Calculated properties

a (11-20)-oriented hexagonal ordered Zr0.5Ti0.5B2 surface (space group P6/mmm) (slab thickness = 6.2 Å) was studied in HSE12s, where its electron work function equals 4.32 eV. The (0 0 1) surface plane of aragonite (CaCO3) (slab thickness = 11.9 Å) was studied in r2SCAN+D3(BJ), where its CBM depth below vacuum equals 0.44 eV. a (1 0 1)-oriented tetragonal SrYSe2F surface (space group P4/nmm) (slab thickness = 7.8 Å) was studied in HSE03, where its CBM depth below vacuum equals 2.51 eV. Within r²SCAN, the (10-11) surface of Nb7Mn6 (space group R-3m) (4.2 Å film) is found to have a density of electronic states g(E) within roughly 0.2 eV on either side of the Fermi level of 0.821 states/eV per atom, a spin polarisation near the Fermi level of -5.64 % and a largest local spin magnetic moment μ_spin of 3.825 μ_B. Lu substituting for U in USi3 (space group Pm-3m) (1 in 8) was studied in r²SCAN, where its density of electronic states g(E) within roughly 0.4 eV on either side of the Fermi level equals 0.689 states/eV per atom. a (1 0 0)-oriented orthorhombic BaCaCdAs2 surface (space group Cmc2_1) (slab thickness = 6.6 Å) was studied in TM, where its CBM depth below vacuum equals 3.22 eV. Within r2SCAN+D3(BJ), Sb6STe8 (space group Cm) is found to have a cell volume per atom of 32.0 Å^3/atom. Al2Ga2N3P (space group Pm) was studied in r²SCAN, where its crystallographic density Dx equals 4.274 g cm⁻³, its mean distance to the closest neighbouring atom equals 1.967 Å, its unit-cell parameter a equals 5.393 Å, its unit-cell edge length b equals 3.315 Å, its unit cell dimension c equals 5.788 Å and its β (conventional cell) equals 90.17 degrees. Within r²SCAN, a (11-20)-oriented hexagonal ordered Hf0.5Zr0.5N surface (space group P6_3/mmc) (slab thickness = 6.3 Å) is found to have a density of electronic states g(E) within roughly 0.2 eV on either side of the Fermi level of 0.245 states/eV per atom. A neutral hafnium vacancy (site 2 of 2) in hexagonal Hf3ZrNb2N6 (space group P-6m2) (pure-element reservoirs, 48-atom supercell) was studied in MS-PBEl (remark: doubtful: it includes the strain energy of another functional's geometry), where its formation energy equals 3.30 eV. Within TASK, rhombohedral LaH2Cl (space group R-3m) is found to have a hole effective mass (harmonic mean over directions) of 0.537 m0. Within TM, zinc-site cobalt in monoclinic Ba2ZnO3 (space group C2/c) (1/4 substitution) (remark: doubtful: it includes the strain energy of another functional's geometry) is found to have a substitution energy of 1.11 eV. Within DFT-LDA, molybdenum-site bismuth in trigonal MoN (space group P3m1) (1/18 substitution) (remark: doubtful: it includes the strain energy of another functional's geometry) is found to have a substitution energy of 5.67 eV. Niobium-site tungsten (site 3 of 4) in orthorhombic ordered Ta0.375Nb0.625P (space group Amm2) (1/10 substitution) was studied in GGA-PBEsol, where its calculated HOMO-LUMO gap equals 0.000 eV. monoclinic Y4In5Se3 (space group C2/m) was studied in SevenNet-l3i5 (machine-learned potential), where its G_VRH equals 16.33 GPa, its Hill-averaged Young's modulus equals 44.78 GPa, its ω_max(Γ) of the simulation cell equals 170.2 cm⁻¹, its ν (Hill average) equals 0.371, its longitudinal wave velocity of the polycrystalline aggregate equals 3.513 km/s and its speed of sound (shear waves, polycrystal) equals 1.590 km/s. Within GGA-PBEsol, gallium-site silicon (next to 3 As and 1 Sb) in orthorhombic Ga5Al2As3Sb4 (space group Imm2) (1/10 substitution) is found to have a calculated HOMO-LUMO gap of 0.000 eV.